Relaxed structures from a DFT study of a free-standing 1.11 nm thick (0001) film of MoP (P-6m2); 7 atomic layers, both faces Mo-terminated, with 5.5 Cl atoms/nm² adsorbed in an ordered layer on the top face

They can include metastable forms, forms that only their symmetry keeps from distorting, and reference structures, such as a clean host or a free molecule. Many lattices were held, and may come from another functional.

A film (1 Cl, 8 Mo and 6 P atoms), relaxed in PBEsol:
15
Lattice="4.8539 2.8024 0 -1.618 2.8024 0 0 0 24.5" pbc="T T F"
Mo 0.106 0.068 7.641
Mo 1.723 2.87 7.644
P 1.722 1.001 9.039
P 3.342 3.805 9.037
Mo 0.103 0.066 10.694
Mo 1.721 2.869 10.7
P 1.729 1.005 12.282
P 3.329 3.797 12.273
Mo 0.119 0.076 13.839
Mo 1.716 2.866 13.886
P 3.371 3.822 15.422
P 1.677 0.975 15.58
Mo 4.809 2.784 16.919
Mo 1.899 2.972 16.957
Cl 3.331 1.93 18.719

A film (1 Cl, 8 Mo and 6 P atoms), relaxed in r2SCAN:
15
Lattice="4.8539 2.8024 0 -1.618 2.8024 0 0 0 24.5" pbc="T T F"
Mo 0.107 0.069 7.592
Mo 1.723 2.87 7.595
P 1.723 1.002 8.997
P 3.342 3.805 8.995
Mo 0.105 0.068 10.675
Mo 1.722 2.87 10.685
P 1.728 1.005 12.278
P 3.332 3.799 12.263
Mo 0.117 0.075 13.849
Mo 1.721 2.869 13.894
P 3.373 3.823 15.449
P 1.681 0.977 15.618
Mo 4.807 2.783 16.945
Mo 1.905 2.975 16.991
Cl 3.311 1.919 18.807

A film (1 Cl, 8 Mo and 6 P atoms), relaxed in PBEsol:
15
Lattice="4.8539 2.8024 0 -1.618 2.8024 0 0 0 24.5" pbc="T T F"
Mo 1.594 2.8 7.607
Mo 4.845 2.809 7.608
P 1.604 0.938 9.004
P 3.215 3.736 8.994
Mo 1.596 2.802 10.664
Mo 4.836 2.804 10.659
P 1.592 0.931 12.244
P 3.214 3.736 12.229
Mo 1.611 2.81 13.837
Mo 4.82 2.794 13.827
P 1.573 0.92 15.419
P 3.235 3.747 15.493
Mo 1.602 2.805 16.916
Mo 4.837 2.804 16.921
Cl 1.616 0.944 18.573

A film (1 Cl, 8 Mo and 6 P atoms), relaxed in r2SCAN:
15
Lattice="4.8539 2.8024 0 -1.618 2.8024 0 0 0 24.5" pbc="T T F"
Mo 1.593 2.8 7.56
Mo 4.84 2.806 7.561
P 1.6 0.935 8.962
P 3.213 3.735 8.955
Mo 1.596 2.801 10.649
Mo 4.836 2.803 10.645
P 1.595 0.933 12.236
P 3.215 3.736 12.222
Mo 4.826 2.798 13.838
Mo 1.608 2.808 13.851
P 1.574 0.92 15.46
P 3.243 3.752 15.501
Mo 1.634 2.823 16.952
Mo 4.799 2.782 16.957
Cl 1.619 0.946 18.644
